Calculated properties

1. Ti3Ge in Cmcm, no spin: r2SCAN+rVV10 ΔH_f -0.47 eV/atom
2. Cd3V2O8 in P21: r2SCAN ΔH_f -2.01 eV/atom